First-principles data

We ran DFT (LDA) on CaTiPd2 in P4/mmm (remark: doubtful) and found that its Fermi velocity averaged over the Fermi surface is 3.119 10⁵ m/s.